Computed values

## orthorhombic AlVO4 (space group No. 63), T/K = 600
r²SCAN results
lattice contribution to the thermal conductivity along a within one grain of size 100 nm: 8.3 W/(m·K)
intragrain lattice thermal conductivity along b for a grain size of 100 nm: 7.2 W/(m·K)
c-axis lattice thermal conductivity of a single 100 nm grain: 7.7 W/(m·K)